Relaxed structures from a DFT study of SiHI2 adsorbed on Si-terminated C54-TiSi2(111) precovered with 8.8 Br per nm²

They can include metastable forms and reference structures, such as a clean host or a free molecule. Learned potentials proposed many of the starting structures, and made any amorphous part.

A slab (Br12HI2Si49Ti24), relaxed in rev-vdW-DF2 with the first 30 atoms held:
88
Lattice="11.8869 0 0 -3.2621 11.4608 0 0 0 25" pbc="T T F"
Si 0.07 2.651 6
Si 6.014 2.651 6
Si 2.945 6.471 6
Si 8.889 6.471 6
Si -0.123 10.292 6
Si 5.82 10.292 6
Si 3.042 1.896 6.934
Si 8.986 1.896 6.934
Si -0.026 5.716 6.934
Si 5.917 5.716 6.934
Si 2.849 9.536 6.934
Si 8.792 9.536 6.934
Ti 5.072 0.384 7.256
Ti 11.016 0.384 7.256
Ti 2.004 4.204 7.256
Ti 7.947 4.204 7.256
Ti -1.065 8.024 7.256
Ti 4.879 8.024 7.256
Ti -0.968 3.448 8.19
Ti 4.975 3.448 8.19
Ti 1.907 7.269 8.19
Ti 7.85 7.269 8.19
Ti -1.162 11.089 8.19
Ti 4.782 11.089 8.19
Si 1.062 1.936 8.512
Si 7.005 1.936 8.512
Si 3.937 5.757 8.512
Si 9.88 5.757 8.512
Si 0.868 9.577 8.512
Si 6.812 9.577 8.512
Si 9.929 1.233 9.444
Si 0.9 5.029 9.413
Si 6.866 5.024 9.422
Si -2.107 8.821 9.428
Si 3.805 8.862 9.418
Si 3.956 1.224 9.453
Si 5.765 7.281 9.64
Si 2.892 3.491 9.663
Si 8.844 3.493 9.741
Si -0.159 7.261 9.709
Si 2.68 11.14 9.678
Si 8.655 11.072 9.698
Si 2.897 6.557 10.518
Si 0.038 2.647 10.594
Si 5.986 2.731 10.603
Si -0.238 10.322 10.647
Si 8.872 6.452 10.748
Si 5.79 10.383 10.737
Ti 7.724 8.741 10.898
Ti 7.93 1.173 11.045
Ti 4.859 5.026 11.066
Ti 1.795 8.805 11.055
Ti 2.011 1.125 11.208
Ti -0.932 4.946 11.233
Ti 4.943 0.416 11.92
Ti 10.935 0.408 11.934
Ti 1.937 4.192 11.941
Ti -1.131 7.991 11.942
Ti 4.799 8.033 11.886
Si 3.682 10.275 11.896
Si 3.973 2.763 11.967
Si 6.794 6.544 12.001
Si 9.811 2.668 12.148
Ti 7.787 4.188 12.072
Si 1.059 6.539 12.107
Si -2.284 10.27 12.08
Si 3.27 6.302 13.086
Si 0.157 2.61 13.181
Si 0.598 9.457 13.231
Si 5.876 3.038 13.267
Si 7.176 9.431 13.268
Br -1.001 6.05 13.71
Br 6.867 0.227 13.825
Br 3.099 0.287 13.77
Si 9.239 8.617 13.851
Br 7.48 5.992 14.192
Br 2.417 3.462 14.336
Br 10.263 0.013 14.426
Br 8.883 3.145 14.351
Br 5.283 8.628 14.41
Br 1.364 9.104 15.324
Br 3.468 6.239 15.402
Br 5.565 2.97 15.55
Si -0.159 2.564 15.721
Br -2.313 8.548 16.084
H 10.437 2.036 16.248
I 1.405 1.034 16.934
I -0.058 4.746 16.917

A slab (Br12HI2Si49Ti24), relaxed in rev-vdW-DF2 with the first 30 atoms held:
88
Lattice="11.8869 0 0 -3.2621 11.4608 0 0 0 25" pbc="T T F"
Si 0.07 2.651 6
Si 6.014 2.651 6
Si 2.945 6.471 6
Si 8.889 6.471 6
Si -0.123 10.292 6
Si 5.82 10.292 6
Si 3.042 1.896 6.934
Si 8.986 1.896 6.934
Si -0.026 5.716 6.934
Si 5.917 5.716 6.934
Si 2.849 9.536 6.934
Si 8.792 9.536 6.934
Ti 5.072 0.384 7.256
Ti 11.016 0.384 7.256
Ti 2.004 4.204 7.256
Ti 7.947 4.204 7.256
Ti -1.065 8.024 7.256
Ti 4.879 8.024 7.256
Ti -0.968 3.448 8.19
Ti 4.975 3.448 8.19
Ti 1.907 7.269 8.19
Ti 7.85 7.269 8.19
Ti -1.162 11.089 8.19
Ti 4.782 11.089 8.19
Si 1.062 1.936 8.512
Si 7.005 1.936 8.512
Si 3.937 5.757 8.512
Si 9.88 5.757 8.512
Si 0.868 9.577 8.512
Si 6.812 9.577 8.512
Si 3.975 1.219 9.437
Si 9.931 1.212 9.439
Si 0.904 5.032 9.408
Si 6.863 5.008 9.42
Si 3.797 8.879 9.408
Si -2.114 8.844 9.456
Si 5.758 7.306 9.647
Si 2.904 3.467 9.68
Si 8.849 3.474 9.745
Si -0.194 7.281 9.697
Si 2.7 11.144 9.692
Si 8.674 11.07 9.694
Si -0.025 2.675 10.546
Si 2.909 6.572 10.472
Si 5.95 2.686 10.629
Si 8.88 6.447 10.745
Si 5.801 10.394 10.716
Si -0.145 10.344 10.785
Ti 4.834 4.965 11.019
Ti 7.747 8.746 11.034
Ti 1.82 8.776 11.014
Ti 1.98 1.179 11.092
Ti 7.95 1.171 11.067
Ti -0.97 4.961 11.177
Ti 10.957 0.393 11.889
Ti 4.997 0.459 11.935
Ti 1.837 4.145 11.937
Si 6.722 6.465 11.878
Si 3.71 10.242 11.928
Si 3.91 2.736 12.046
Ti 7.827 4.15 12.043
Si 0.994 6.549 11.976
Ti 4.707 7.931 11.954
Ti -1.108 8.037 12.036
Si -2.211 10.341 12.06
Si 9.923 2.665 12.256
Si 3.189 6.14 12.895
Si 0.401 2.343 13.068
Si 6.597 9.365 13.108
Si 5.842 3.136 13.251
Si 8.752 8.198 13.496
Br 6.964 0.298 13.774
Br -0.867 5.957 13.753
Br 3.437 0.18 14.069
Br 7.678 5.899 14.101
Si -0.094 9.238 14.3
Br 9.022 3.055 14.439
Br 6.917 11.265 14.36
Br 2.512 4.717 14.633
Br 5.244 8.177 14.626
Br 2.07 8.614 14.782
Br 0.544 2.077 15.378
Br 5.549 3.125 15.531
Br 8.661 8.623 15.748
Si -0.376 9.563 16.702
H -1.574 10.283 17.216
I 1.461 10.958 17.64
I -0.254 7.321 17.754

A slab (Br12HI2Si49Ti24), relaxed in rev-vdW-DF2 with the first 30 atoms held:
88
Lattice="11.8869 0 0 -3.2621 11.4608 0 0 0 25" pbc="T T F"
Si 0.07 2.651 6
Si 6.014 2.651 6
Si 2.945 6.471 6
Si 8.889 6.471 6
Si -0.123 10.292 6
Si 5.82 10.292 6
Si 3.042 1.896 6.934
Si 8.986 1.896 6.934
Si -0.026 5.716 6.934
Si 5.917 5.716 6.934
Si 2.849 9.536 6.934
Si 8.792 9.536 6.934
Ti 5.072 0.384 7.256
Ti 11.016 0.384 7.256
Ti 2.004 4.204 7.256
Ti 7.947 4.204 7.256
Ti -1.065 8.024 7.256
Ti 4.879 8.024 7.256
Ti -0.968 3.448 8.19
Ti 4.975 3.448 8.19
Ti 1.907 7.269 8.19
Ti 7.85 7.269 8.19
Ti -1.162 11.089 8.19
Ti 4.782 11.089 8.19
Si 1.062 1.936 8.512
Si 7.005 1.936 8.512
Si 3.937 5.757 8.512
Si 9.88 5.757 8.512
Si 0.868 9.577 8.512
Si 6.812 9.577 8.512
Si 3.978 1.255 9.404
Si 0.92 5.032 9.395
Si 6.828 5.039 9.398
Si -2.191 8.763 9.433
Si 3.825 8.821 9.41
Si 9.869 1.252 9.454
Si 2.657 11.141 9.627
Si 8.572 11.23 9.622
Si 2.912 3.485 9.689
Si 8.842 3.53 9.691
Si -0.191 7.282 9.702
Si 5.823 7.299 9.73
Si 2.946 6.505 10.519
Si 0.071 2.741 10.641
Si 5.946 2.674 10.591
Si 8.773 6.454 10.732
Si 5.824 10.343 10.68
Si -0.006 10.371 10.758
Ti 2.026 1.151 11.035
Ti -1.016 5.03 11.027
Ti 1.839 8.711 11.045
Ti 4.919 4.967 11.114
Ti 7.733 8.782 11.136
Ti 7.967 1.2 11.239
Si -2.188 10.243 11.531
Si 3.686 10.281 11.748
Ti 5.029 0.429 11.922
Ti 4.72 7.946 11.928
Ti 10.915 0.366 11.959
Si 10.013 2.799 12.042
Ti 1.906 4.158 11.98
Ti 7.819 4.152 11.996
Si 0.999 6.493 11.979
Ti -1.237 7.897 11.995
Si 3.931 2.668 12.054
Si 6.808 6.472 12.199
Si 3.22 6.174 12.979
Si 6.028 2.622 13.208
Si 0.083 2.939 13.457
Si 8.456 7.519 13.501
Si 1.472 8.921 13.536
Br 1.191 0.726 13.637
Br 8.836 0.561 13.654
Br -0.862 5.884 13.688
Si 7.295 9.699 13.708
Br -0.79 9.238 14.314
Br 8.408 3.98 14.38
Br 5.203 8.699 14.371
Br 2.092 11.137 14.372
Br 2.908 4.415 14.588
Br 2.021 7.769 15.471
Si 5.813 2.73 15.694
Br -0.334 3.043 15.713
Br 8.377 7.036 15.732
Br 7.825 10.499 15.792
H 5.819 4.164 16.119
I 3.694 1.831 16.737
I 7.558 1.585 17.063

A slab (Br12Si48Ti24), relaxed in rev-vdW-DF2 with the first 30 atoms held:
84
Lattice="11.8869 0 0 -3.2621 11.4608 0 0 0 25" pbc="T T F"
Si 0.07 2.651 6
Si 6.014 2.651 6
Si 2.945 6.471 6
Si 8.889 6.471 6
Si -0.123 10.292 6
Si 5.82 10.292 6
Si 3.042 1.896 6.934
Si 8.986 1.896 6.934
Si -0.026 5.716 6.934
Si 5.917 5.716 6.934
Si 2.849 9.536 6.934
Si 8.792 9.536 6.934
Ti 5.072 0.384 7.256
Ti 11.016 0.384 7.256
Ti 2.004 4.204 7.256
Ti 7.947 4.204 7.256
Ti -1.065 8.024 7.256
Ti 4.879 8.024 7.256
Ti -0.968 3.448 8.19
Ti 4.975 3.448 8.19
Ti 1.907 7.269 8.19
Ti 7.85 7.269 8.19
Ti -1.162 11.089 8.19
Ti 4.782 11.089 8.19
Si 1.062 1.936 8.512
Si 7.005 1.936 8.512
Si 3.937 5.757 8.512
Si 9.88 5.757 8.512
Si 0.868 9.577 8.512
Si 6.812 9.577 8.512
Si 3.975 1.231 9.441
Si 9.931 1.212 9.445
Si 0.916 5.029 9.408
Si 6.859 5.009 9.425
Si -2.122 8.838 9.438
Si 3.809 8.884 9.417
Si 2.914 3.481 9.687
Si -0.196 7.268 9.66
Si 5.776 7.297 9.674
Si 8.672 11.07 9.702
Si 2.699 11.151 9.705
Si 8.85 3.476 9.757
Si -0.012 2.68 10.544
Si 2.935 6.605 10.467
Si 5.956 2.696 10.644
Si -0.203 10.367 10.666
Si 8.85 6.438 10.751
Si 5.807 10.39 10.751
Ti 1.794 8.816 11.042
Ti 7.755 8.751 11.014
Ti 1.985 1.186 11.111
Ti 7.955 1.176 11.077
Ti 4.845 4.991 11.051
Ti -0.972 4.957 11.161
Ti 10.972 0.38 11.918
Ti 1.864 4.162 11.939
Si 0.985 6.539 11.934
Ti -1.142 8.005 11.91
Si 3.704 10.253 11.937
Ti 4.952 0.412 11.968
Si 6.743 6.482 11.976
Ti 4.745 7.973 11.96
Si 3.922 2.745 12.057
Ti 7.833 4.159 12.068
Si -2.183 10.325 12.087
Si 9.928 2.661 12.25
Si 3.173 6.221 12.902
Si 0.395 2.39 13.064
Si 6.783 9.323 13.244
Si 5.852 3.121 13.273
Si 0.562 9.418 13.275
Si 8.929 8.331 13.632
Br -0.839 6.05 13.712
Br 6.929 0.243 13.826
Br 3.344 0.155 14.105
Br 7.69 6.024 14.212
Br 9.009 3.096 14.423
Br 6.97 11.296 14.417
Br 2.53 4.784 14.644
Br 5.139 8.338 14.614
Br 1.495 8.683 15.234
Br 0.547 2.163 15.381
Br 5.54 3.083 15.556
Br -2.52 8.852 15.8
